Computed values

crystal & symmetry & method & lowest optical phonon at the zone centre (negative if imaginary) [cm⁻¹] \\
\hline
CdNb$_{2}$Cl$_{6}$ & C2/m, No. 12 & r2SCAN+D3(BJ) & 57.01 \\